DFT results

P21/c-phase Hf$_{0.5}$Zr$_{0.5}$O$_2$ doped with silicon (3.12% of cations) and containing uncompensated oxygen vacancies (1.56% of oxygen sites), zero external stress, random alloy modelled by one Zr$_{16}$Hf$_{15}$SiO$_{63}$ SQS | r2SCAN (remark: not checked against measurements) | calculated band gap (counting any defect levels): 1.13 eV
zb-AlN:Ca,Si with Ca on 16.7% and Si on 16.7% of cation sites, zero external stress, random alloy modelled by one Al$_{32}$Ca$_8$Si$_8$N$_{48}$ SQS | r2SCAN (remark: the same calculation in HSE06 missed its lab check) | calculated band gap (counting any defect levels): 2.75 eV
Hf$_{0.5}$Zr$_{0.5}$O$_2$ in the tetragonal P42/nmc structure with Ba replacing 6.25% of the cations, charge-balanced by vacancies on 3.12% of the O sites, in-plane lattice fixed to the polar phase's (001) plane at -2% biaxial strain, most stable orientation of this phase, one Hf$_{15}$Zr$_{15}$Ba$_2$O$_{62}$ special quasirandom structure | r2SCAN (remark: not checked against measurements; the tetragonal cell is distorted, and is tetragonal only on average) | calculated band gap (counting any defect levels): 4.35 eV
ZrO$_2$ (polar orthorhombic, No. 29) doped with Y and Nb on 6.25% and 6.25% of the cation sites respectively, zero external stress, random alloy modelled by one Zr$_{28}$Y$_2$Nb$_2$O$_{64}$ SQS | r2SCAN (remark: not checked against measurements) | calculated band gap (counting any defect levels): 3.60 eV
Hf$_{0.5}$Zr$_{0.5}$O$_2$ in the tetragonal P42/nmc structure with Co replacing 3.12% of the cations, charge-balanced by vacancies on 1.56% of the O sites, zero external stress, random alloy modelled by one Zr$_{16}$Hf$_{15}$CoO$_{63}$ SQS | HSE06 (remark: not checked against measurements) | calculated band gap (counting any defect levels): 4.72 eV
La-substituted wurtzite Al$_{0.75}$Sc$_{0.25}$N (8.33% cation-site substitution), (0001) film, ε$_{xx}$ = ε$_{yy}$ = +1%, single SQS cell (Al$_{32}$Sc$_{12}$La$_4$N$_{48}$) | PBEsol (remark: the same calculation in HSE06 missed its lab check) | calculated band gap (counting any defect levels): 2.49 eV
La-substituted wurtzite AlN (33.3% cation-site substitution), zero external stress, random alloy modelled by one Al$_{32}$La$_{16}$N$_{48}$ SQS | HSE06 (remark: this method missed its lab check) | calculated band gap (counting any defect levels): 2.92 eV
perovskite SrTiO3 with 2 Nb for Ti and 1 Sr vacancy in 4 formula units, lowest arrangement found, stress-free, space group C2 | HSE06 on r²SCAN+rVV10 geometries (remark: not checked against measurements) | calculated band gap: 3.48 eV
5-layer stack of WS2 in AbA CaC BcB CaC AcA stacking, stacking notation starts at the bottom, capitals mark anions | rev-vdW-DF2 (remark: not checked against measurements) | calculated band gap: 1.08 eV
polar orthorhombic (Pca21) HfO2 with Gd on 6.25% of the cation sites, Ce on 3.12% of the cation sites and compensating vacancies on 1.56% of the O sites, stress-free, one quasi-random Hf29Gd2CeO63 cell, lowest unconstrained path found for polarization reversal in 32 formula units | HSE06 on r²SCAN+rVV10 geometries (remark: 4f levels left out) | calculated band gap (at the transition state): 3.95 eV
perovskite-type SrTiO$_3$ co-doped on the O sublattice with 1 N and 1 F per 8 formula units, lowest-energy configuration found, zero stress, space group P1 | PBEsol (remark: not checked against measurements; its symmetry isn't settled) | calculated band gap: 1.87 eV
centrosymmetric orthorhombic (Pbcn) HfO$_2$ with Sb dopants on 18.8% of the metal sites and dopant-compensating vacancies on 4.69% of the O sites, zero external stress, random alloy modelled by one Hf$_{26}$Sb$_6$O$_{61}$ SQS | HSE06 on r²SCAN+rVV10 geometries (remark: not checked against measurements) | calculated band gap (counting any defect levels): 3.45 eV
antipolar orthorhombic (Pbca) Hf0.5Zr0.5O2 with V on 12.5% of the cation sites and compensating vacancies on 3.12% of the cation sites, stress-free, one quasi-random Zr14Hf13V4O64 cell | HSE06 on r²SCAN+rVV10 geometries (remark: not checked against measurements) | calculated band gap (counting any defect levels): 3.09 eV
rock-salt phase of MgO, coherent (111) epilayer on VN substrate, SG R-3m | G0W0@PBEsol on r²SCAN+rVV10 geometries (remark: not checked against measurements) | calculated band gap: 8.16 eV
wurtzite GaN with Lu on 33.3% of the cation sites, stress-free, one quasi-random Ga32Lu16N48 cell, uniform polarization reversal through the layered hexagonal structure | HSE06 on r²SCAN+rVV10 geometries | calculated band gap (at the transition state): 2.27 eV
Pca2₁ ZrO$_2$ with 12.5% Sc on cation sites and 6.25% F on anion sites, stress-free, one Zr$_{28}$Sc$_4$O$_{60}$F$_4$ SQS, homogeneous ferroelectric reversal, oxygen shifting across the cation planes via the Pbcm phase | HSE06 on r²SCAN+rVV10 geometries | calculated band gap (at the transition state): 5.49 eV
polar o-phase of HfO$_2$ (Pca2₁), (001) growth plane, 0% biaxial strain | LDA (remark: not checked against measurements) | calculated band gap: 4.37 eV
rs-Al$_{0.83}$Sc$_{0.17}$N with 8.33 cation% Lu, zero external stress, random alloy modelled by one Al$_{36}$Sc$_8$Lu$_4$N$_{48}$ SQS | r2SCAN (remark: the same calculation in HSE06 missed its lab check) | calculated band gap (counting any defect levels): 1.91 eV
180° domain wall on the (21-30) plane in wurtzite InN, array of kinks spaced 2.5 cells apart on an IDB*, wall moves as the kinks move, +4% equibiaxial strain in the (0001) plane | HSE06 on r²SCAN+rVV10 geometries (remark: not checked against measurements; small changes of the gap are unreliable) | calculated band gap (of a single domain, on the supercell's k-mesh): 0.50 eV | calculated band gap (with the walls, on the supercell's k-mesh): 0.51 eV | valence band edge relative to a single domain's: 0.00 eV | conduction band edge relative to a single domain's: 0.01 eV
P42/nmc ZrO$_2$ with 12.5 cation% Si layered plane by plane into adjacent cation planes normal to the polar phase's c-axis, supercell of Zr$_{28}$Si$_4$O$_{64}$, σ$_{ij}$ = 0 for all components | r²SCAN+rVV10 (remark: not checked against measurements) | calculated band gap (counting any defect levels): 4.47 eV
ZrO$_2$ in the tetragonal P42/nmc structure with Sr replacing 3.12% of the cations, charge-balanced by vacancies on 1.56% of the O sites, zero external stress, random alloy modelled by one Zr$_{31}$SrO$_{63}$ SQS | PBEsol (remark: not checked against measurements) | calculated band gap (counting any defect levels): 3.88 eV
anatase TiO$_2$ co-doped with 1 N and 1 F on O sites per 16 formula units, lowest-energy config. found, stress = 0, s.g. Pmm2 | PBEsol (remark: not checked against measurements) | calculated band gap: 1.82 eV
hexagonal wurtzite ZnO containing magnesium on 50% of cation sites, arranged as whole columns along [0001], supercell of Zn$_{24}$Mg$_{24}$O$_{48}$, σ$_{ij}$ = 0 for all components | HSE06 (remark: this method missed its lab check) | calculated band gap (counting any defect levels): 3.71 eV
3-layer stack of α-In2Se3 (fourfold side down) in AbBcA CbBaC AbBcA stacking, stacking notation starts at the bottom, capitals mark anions | rev-vdW-DF2 with spin-orbit coupling (remark: not checked against measurements; rough, as the gap is nearly or fully closed; a negative gap means that bands overlap) | calculated band gap: -0.06 eV